DFT results

Calculations on C on Ti's site in rhombohedral BaTiO3 (R3m) with DD-RSH-CAM (remark: the carriers may be the host's own; a charge may not be stable) yield a highest thermodynamically stable charge state of 4 e.
With PBE0-D3(BJ), we obtain for gaseous Zn(NMe2)(OH) a total dipole moment of 1.69 D, an energy of the highest-lying occupied molecular orbital of -5.89 eV, a calculated ε_LUMO − ε_HOMO of 5.07 eV, a zero-point vibrational energy (ZPVE) of 247.7 kJ/mol, a S°(298 K) of 364 J/(mol K) and a harmonic wavenumber of the strongest infrared band of 2956 1/cm.
Calculations on the reaction HCl* → Cl* + H* on Ni/Si-terminated NiSi(111) precovered with 3.5 Cl per nm² (A = 1.16 nm²) with rev-vdW-DF2 (remark: not checked against measurements; the layer rearranges into a higher form than its reference, and a lower one may exist) yield a ΔE_rxn (species adsorbed separately) of -0.86 eV.
Calculations on a Si dangling bond (backed by two C and one N) near the interface of nitrided SiO2 on 4H-SiC(11-20) (0.6 Å into the 4H-SiC from interface 2, total charge -1, reaction: Si-H → bare Si + H in a nearby bond) with r2SCAN + harmonic transition-state theory (remark: one path at one site in one model; the bonds that change differ from those named; only H's modes are counted; no tunnelling; the same calculation in HSE06 missed its lab check) yield a reverse H/D kinetic isotope effect at 125 °C of 2.6 and a reverse H/D kinetic isotope effect at 400 °C of 1.9.
With optB88-vdW//rev-vdW-DF2, we obtain for *CHNC(CH3)NCH → *CHNC(CH3)NC + *H on the Al/Co-terminated CoAl(110) facet (remark: the same calculation in rev-vdW-DF2 missed its lab check) a forward activation barrier from the adsorbed reactant of 0.33 eV.
With r2SCAN+rVV10, we obtain for the etch step (*O)3SiF + CHF3(g) → (*O)2SiF2 + *OCHF2 (CHF3 breaking the Si-O back bond) on α-cristobalite SiO2(101) surface with 4.9 single silanols/nm² (in-plane cell area of 1.63 nm²) an outward dipole moment of the cell with the products adsorbed, relative to the unreacted surface of -0.10 e Å.
With r2SCAN-D4//PBE0-D3(BJ), we obtain for the gas-phase reaction Zn(N(CH3)2)(C2H5) → ZnH(N(CH3)2) + C2H4 (remark: not checked against measurements) a ΔH_r(T = 298 K) of 106.7 kJ/mol.
With transition-state theory on r2SCAN+rVV10, we obtain for MoO2Br2 adsorbed on a full inhibitor layer of butanethiol (bound by BuSH → C4H9S* + ½ H2; 5.6 per nm²) on TiN(100) (clean surface) (1.78 nm² surface unit cell, gas-phase pressure of 10 Pa) (remark: not checked against measurements; the reference layer relaxed to a lower form; with estimated vibrations) a log10 θ_eq of the intact molecule at 400 °C, neglecting reactions of -10.9.
Calculations on Na interstitial in amorphous SiBCN with an H content of 8% (q = +1, E_F = E_g/2 above the VBM, average of the lowest-energy sites of all cells) with PBEsol on r2SCAN geometries (remark: not checked against measurements; the glass is a bond-switching model; the guest binds to a flaw of the glass in some cells; the glass settled further in some cells) yield a solution energy referenced to bulk Na of -1.34 eV and a solution energy relative to an isolated Na atom of -2.50 eV.
With r2SCAN-D4//PBE0-D3(BJ), we obtain for the gas-phase reaction GeCl3(OH) → GeCl3 + OH (remark: not checked against measurements) a ΔH_diss(298 K) of the bond of 388.0 kJ/mol.
With RPBE, we obtain for a single Ir adatom at an A-type step on Ir(111) with 50% Ni in the edge row, at every other site (remark: the adatom is metastable, as it's lower once it enters or rearranges the surface; the added element's arrangement is assumed) an energy at the lower step edge relative to the terrace of -1.062 eV.
With r2SCAN meta-GGA, we obtain for Co interstitial in amorphous SiOCN with an H content of 11% (charge -1 e, most stable site in each amorphous cell, cell-averaged) (remark: this method missed its lab check; the glass is a bond-switching model) a distance from Co to its nearest neighbor of 1.86 Å.
Calculations on Ca2Rh5B4 (Fmmm) (r²SCAN geometry, a < b < c setting) with r2SCAN + spin-orbit coupling + Boltzmann transport with a constant mean free path (remark: the same calculation in r2SCAN missed its lab check) yield an ordinary R_H at 295 K (H ∥ a, low-field limit, negative if electron-like) of 1.58 ×10⁻¹⁰ m³/C, a low-field Hall coefficient R_0 for H ∥ b at T = 295 K of 6.42 ×10⁻¹⁰ m³/C, an ordinary weak-field Hall coefficient at 295 K with the field along the c axis (negative for electron-like carriers) of 5.70 ×10⁻¹⁰ m³/C and an ordinary ⟨R_H⟩ (295 K, B → 0, orientation average) of 4.57 ×10⁻¹⁰ m³/C.
Calculations on the N-terminated rock-salt TaN(111) / bcc W(110) junction (stacking from bottom to top, 5:6 coincidence cell, strain ≤ 1%, close-packed rows rotated by 19° from one crystal to the next) with r2SCAN meta-GGA (remark: an idealized interface) yield a net Bader charge per unit area of the lower TaN of -6.4 e/nm² and a net Bader charge per unit area of the upper W of 6.4 e/nm².
With r2SCAN+rVV10, we obtain for the band of the Si-H stretch of SiH bonded to two Cl and Si (one mode per cell) at the reacting site after the step SiH2Cl2(g) → SiHCl2* + H* (at the two atoms of one dimer (bare Si and bare Si)) on bare Si(001) slab with the (2×1) reconstruction (simulation cell of 2.4 nm²) (remark: the product may have lower forms) an average bond length for the stretching mode of 1.482 Å and an interatomic force constant along the bond axis, from the Cartesian Hessian of 16.9 eV/Å².
With transition-state theory on ωB97M-V//r2SCAN+rVV10, we obtain for the reaction N-H* + HfI4 → N-HfI3* + HI at a full inhibitor layer of acetylacetone (enol) (bound by Hacac + NH2* → C5H7O2* + NH3; 3.4 per nm²), less one molecule per cell, on a-Si3N4 surface bearing 4.3 NH2 groups and 4.3 NH groups per nm² (1.16 nm² surface unit cell, gas-phase pressure of 10 Pa) (remark: not checked against measurements; from a constrained structure, not a true saddle; its edge-sharing tetrahedra may be unusually reactive; one patch of a glass that a learned potential made; the slab has a lower form; with estimated vibrations) a lg(k/s⁻¹) for the reaction starting from the adsorbed state, 250 °C of -15.6.